Computed values

1. dissociation step *B2 → 2 *B on the (111) facet of NiSi terminated by both Ni and Si: harmonic transition-state theory on optB88-vdW//rev-vdW-DF2 (remark: the same calculation in rev-vdW-DF2 missed its lab check on barriers; the saddle has no imaginary mode on a rigid slab; the barrier may be too low, as DFT didn't follow the whole path) log10 of the forward rate constant in s⁻¹ (200 °C) 6.6, log10 of the forward rate constant in s⁻¹ (300 °C) 7.7, log10 of the forward rate constant in s⁻¹ (400 °C) 8.4, log10 of the backward rate constant in s⁻¹ (300 °C, per site at unit coverages) 2.7
2. the reaction CHCC* → CH* + C2* on Ru(10-15): harmonic transition-state theory on RPBE//rev-vdW-DF2 log10 of the forward rate constant in s⁻¹ (200 °C) 0.7, log10 of the forward rate constant in s⁻¹ (300 °C) 2.9, log10 of the forward rate constant in s⁻¹ (400 °C) 4.4, log10 of the backward rate constant in s⁻¹ (300 °C, per site at unit coverages) -1.5
3. SiH4* dissociation to SiH3* + H* over Br-precovered (8.8 nm⁻²), Si-terminated C54-TiSi2(111), 1.36 nm² cell: harmonic transition-state theory on r2SCAN+rVV10//rev-vdW-DF2 (remark: the same calculation in rev-vdW-DF2 missed its lab check on clean surfaces' barriers; the surface itself rearranges; the layer rearranges into a lower form than its reference; the layer has a lower arrangement that the search missed; the barrier may be too high, as the path starts above the reactants' lowest state; counts from the reactant's rearranged layer; the top may be too high, as its layer is in a higher form than the reactant's; the search may have missed a lower arrangement of the layer; may include a further rebuilding of the surface; the layer is metastable) log10 of the forward rate constant in s⁻¹ (200 °C) -1.3, log10 of the forward rate constant in s⁻¹ (300 °C) 0.8, log10 of the forward rate constant in s⁻¹ (400 °C) 2.2
4. reaction HF* → F* + H* on Mo/N-terminated β-Mo2N(001): harmonic transition-state theory on optB88-vdW//rev-vdW-DF2 (remark: the same calculation in rev-vdW-DF2 missed its lab check on barriers) log10 of the forward rate constant in s⁻¹ (200 °C) 13.0, log10 of the forward rate constant in s⁻¹ (300 °C) 13.0, log10 of the forward rate constant in s⁻¹ (400 °C) 12.9, log10 of the backward rate constant in s⁻¹ (300 °C, per site at unit coverages) 0.1, log10 of the reaction probability per collision from the gas (300 °C) 0.0
5. reaction CoCp(CO)2* + H* → Co(CO)2* + CpH* on Si-terminated CoSi2(111): harmonic transition-state theory on rev-vdW-DF2 (remark: this method missed its lab check on barriers; DFT didn't follow the whole path) log10 of the forward rate constant in s⁻¹ (200 °C, per site at unit coverages) -0.9, log10 of the forward rate constant in s⁻¹ (300 °C, per site at unit coverages) 1.5, log10 of the forward rate constant in s⁻¹ (400 °C, per site at unit coverages) 3.2, log10 of the backward rate constant in s⁻¹ (300 °C, per site at unit coverages) -6.3
6. dissociation step *cyclo[C(CH2CH3)(SiH2)CHCHCHCH] → *C5H4Et + *SiH2 on IrSi(011) (Si-terminated, axes b < a < c): harmonic transition-state theory on RPBE//rev-vdW-DF2 log10 of the forward rate constant in s⁻¹ (200 °C) 2.4, log10 of the forward rate constant in s⁻¹ (300 °C) 4.4, log10 of the forward rate constant in s⁻¹ (400 °C) 5.7, log10 of the backward rate constant in s⁻¹ (300 °C, per site at unit coverages) 2.3
7. the reaction CHNH2* → NH2* + CH* on Al/Ni-terminated NiAl(110): harmonic transition-state theory on optB88-vdW//rev-vdW-DF2 (remark: the same calculation in rev-vdW-DF2 missed its lab check on barriers) log10 of the forward rate constant in s⁻¹ (200 °C) 4.8, log10 of the forward rate constant in s⁻¹ (300 °C) 6.4, log10 of the forward rate constant in s⁻¹ (400 °C) 7.6, log10 of the backward rate constant in s⁻¹ (300 °C, per site at unit coverages) 1.1
8. surface reaction cyclo[CCCHCHCH](a) → CCHCHCHC(a) on the Mo(110) facet: harmonic transition-state theory on r2SCAN+rVV10//rev-vdW-DF2 (remark: the same calculation in rev-vdW-DF2 missed its lab check on barriers) log10 of the forward rate constant in s⁻¹ (200 °C) 5.2, log10 of the forward rate constant in s⁻¹ (300 °C) 6.7, log10 of the forward rate constant in s⁻¹ (400 °C) 7.7, log10 of the backward rate constant in s⁻¹ (300 °C) 2.0
9. *CH3C(CH2)(CH3)NH2 → *CH3C(CH)(CH3)NH2 + *H over Rh(111): harmonic transition-state theory on RPBE//rev-vdW-DF2 log10 of the forward rate constant in s⁻¹ (200 °C) 8.9, log10 of the forward rate constant in s⁻¹ (300 °C) 9.6, log10 of the forward rate constant in s⁻¹ (400 °C) 10.1, log10 of the backward rate constant in s⁻¹ (300 °C, per site at unit coverages) 7.5
10. CH2NH2(ads) → CH2(ads) + NH2(ads) on PtSi(011) with Si termination, axes b < a < c: harmonic transition-state theory on RPBE//rev-vdW-DF2 log10 of the forward rate constant in s⁻¹ (200 °C) 6.6, log10 of the forward rate constant in s⁻¹ (300 °C) 7.8, log10 of the forward rate constant in s⁻¹ (400 °C) 8.7, log10 of the backward rate constant in s⁻¹ (300 °C, per site at unit coverages) 2.4
11. surface dissociation step CH2CCHC* + * → CHCCHC* + H* on Al/Ir-terminated IrAl(110): harmonic transition-state theory on rev-vdW-DF2 (remark: this method missed its lab check on barriers) log10 of the forward rate constant in s⁻¹ (200 °C) 7.2, log10 of the forward rate constant in s⁻¹ (300 °C) 8.3, log10 of the forward rate constant in s⁻¹ (400 °C) 9.1, log10 of the backward rate constant in s⁻¹ (300 °C, per site at unit coverages) 4.6
12. the reaction Zn(C2H5)(hfac)* → Zn(hfac)* + C2H5* on Cu(111), hfac: hexafluoroacetylacetonate: harmonic transition-state theory on r2SCAN+rVV10//rev-vdW-DF2 (remark: the same calculation in rev-vdW-DF2 missed its lab check on barriers) log10 of the forward rate constant in s⁻¹ (200 °C) 9.5, log10 of the forward rate constant in s⁻¹ (300 °C) 9.9, log10 of the forward rate constant in s⁻¹ (400 °C) 10.2, log10 of the backward rate constant in s⁻¹ (300 °C, per site at unit coverages) 10.3, log10 of the reaction probability per collision from the gas (300 °C) 0.0
13. the reaction SiC* → C* + Si* on Al/Co-terminated CoAl(110): harmonic transition-state theory on rev-vdW-DF2 (remark: this method missed its lab check on barriers) log10 of the forward rate constant in s⁻¹ (200 °C) 9.0, log10 of the forward rate constant in s⁻¹ (300 °C) 9.7, log10 of the forward rate constant in s⁻¹ (400 °C) 10.2, log10 of the backward rate constant in s⁻¹ (300 °C, per site at unit coverages) 4.8
14. Br atom transfer from adsorbed SiHBr3 to the Si-terminated (112) surface of tetragonal MoSi2, leaving SiHBr2*: harmonic transition-state theory on RPBE//rev-vdW-DF2 (remark: the reactant is unbound in this method, so this means little) log10 of the forward rate constant in s⁻¹ (200 °C) 6.9, log10 of the forward rate constant in s⁻¹ (300 °C) 7.9, log10 of the forward rate constant in s⁻¹ (400 °C) 8.6
15. reaction Ni(Cp)* + O* → Ni(cyclo[CCHCHCHCH])* + OH* on Ni(111): harmonic transition-state theory on RPBE//rev-vdW-DF2 log10 of the forward rate constant in s⁻¹ (200 °C, per site at unit coverages) -4.5, log10 of the forward rate constant in s⁻¹ (300 °C, per site at unit coverages) -1.5, log10 of the forward rate constant in s⁻¹ (400 °C, per site at unit coverages) 0.6, log10 of the backward rate constant in s⁻¹ (300 °C, per site at unit coverages) 7.3
16. NH2* → NH* + H* on the Al-terminated Al3Ti(110) surface: harmonic transition-state theory on RPBE//rev-vdW-DF2 log10 of the forward rate constant in s⁻¹ (200 °C) 3.1, log10 of the forward rate constant in s⁻¹ (300 °C) 4.9, log10 of the forward rate constant in s⁻¹ (400 °C) 6.1, log10 of the backward rate constant in s⁻¹ (300 °C, per site at unit coverages) 5.0
17. the reaction cyclo[C(CCH)CCCHCH]* → CHCC(C)CHCHC* on Ir(211): harmonic transition-state theory on RPBE//rev-vdW-DF2 log10 of the forward rate constant in s⁻¹ (200 °C) 3.4, log10 of the forward rate constant in s⁻¹ (300 °C) 5.1, log10 of the forward rate constant in s⁻¹ (400 °C) 6.3, log10 of the backward rate constant in s⁻¹ (300 °C) 1.6
18. reaction Ru(acac)2* → Ru(CH3C(O)CC(CH3)O)(acac)* + H* on Al-terminated RuAl(100), acac: acetylacetonate: harmonic transition-state theory on r2SCAN+rVV10//rev-vdW-DF2 (remark: the same calculation in rev-vdW-DF2 missed its lab check on barriers; the barrier may be too low, as DFT didn't follow the whole path) log10 of the forward rate constant in s⁻¹ (200 °C) -7.8, log10 of the forward rate constant in s⁻¹ (300 °C) -4.1, log10 of the forward rate constant in s⁻¹ (400 °C) -1.5, log10 of the backward rate constant in s⁻¹ (300 °C, per site at unit coverages) -4.1
19. transfer of one N(CH3)2 group from adsorbed Mo(N(CH3)2)4 to the Si-terminated Mo3Si(110) surface to leave adsorbed Mo(N(CH3)2)3: harmonic transition-state theory on rev-vdW-DF2 (remark: this method missed its lab check on barriers; an adsorbed state has a lower form, perhaps behind a barrier; no saddle was found on the path) log10 of the forward rate constant in s⁻¹ (200 °C) 10.7, log10 of the forward rate constant in s⁻¹ (300 °C) 11.2, log10 of the forward rate constant in s⁻¹ (400 °C) 11.6
20. CH2CH(a) → CH2(a) + CH(a) at the Si-terminated TaSi2(10-12) surface: harmonic transition-state theory on RPBE//rev-vdW-DF2 log10 of the forward rate constant in s⁻¹ (200 °C) 4.6, log10 of the forward rate constant in s⁻¹ (300 °C) 6.1, log10 of the forward rate constant in s⁻¹ (400 °C) 7.2
21. the reaction Ta(NH)F4* → TaF4* + NH* on N-terminated ε-TaN(10-11): harmonic transition-state theory on RPBE//rev-vdW-DF2 log10 of the forward rate constant in s⁻¹ (200 °C) 5.7, log10 of the forward rate constant in s⁻¹ (300 °C) 7.0, log10 of the forward rate constant in s⁻¹ (400 °C) 8.0, log10 of the backward rate constant in s⁻¹ (300 °C, per site at unit coverages) 2.9
22. *CH3N(CH3)CH2CHN(CH3)CH3 → *CH3N(CH3)CHCHN(CH3)CH3 + *H over Co(0001): harmonic transition-state theory on r2SCAN+rVV10//rev-vdW-DF2 (remark: the same calculation in rev-vdW-DF2 missed its lab check on barriers) log10 of the forward rate constant in s⁻¹ (200 °C) 8.9, log10 of the forward rate constant in s⁻¹ (300 °C) 9.6, log10 of the forward rate constant in s⁻¹ (400 °C) 10.1, log10 of the backward rate constant in s⁻¹ (300 °C, per site at unit coverages) 6.5
23. elementary step SiHBr3* → SiHBr2* + Br* on the Si-terminated (210) surface of TiSi (cell with b < c < a): harmonic transition-state theory on rev-vdW-DF2 (remark: this method missed its lab check on barriers; it probably has a faster way to split) log10 of the forward rate constant in s⁻¹ (200 °C) 10.9, log10 of the forward rate constant in s⁻¹ (300 °C) 11.2, log10 of the forward rate constant in s⁻¹ (400 °C) 11.4, log10 of the backward rate constant in s⁻¹ (300 °C, per site at unit coverages) 4.8, log10 of the reaction probability per collision from the gas (300 °C) 0.0
24. H atom transfer from adsorbed WO(OH) to the Si-terminated (112) surface of tetragonal WSi2, leaving WO2*: harmonic transition-state theory on r2SCAN+rVV10//rev-vdW-DF2 (remark: the same calculation in rev-vdW-DF2 missed its lab check on barriers) log10 of the forward rate constant in s⁻¹ (200 °C) 2.1, log10 of the forward rate constant in s⁻¹ (300 °C) 3.8, log10 of the forward rate constant in s⁻¹ (400 °C) 5.1
25. *CH3CHOH → *CH2CHOH + *H over W(110): harmonic transition-state theory on r2SCAN+rVV10//rev-vdW-DF2 (remark: the same calculation in rev-vdW-DF2 missed its lab check on barriers) log10 of the forward rate constant in s⁻¹ (200 °C) 10.6, log10 of the forward rate constant in s⁻¹ (300 °C) 11.0, log10 of the forward rate constant in s⁻¹ (400 °C) 11.2, log10 of the backward rate constant in s⁻¹ (300 °C, per site at unit coverages) 3.0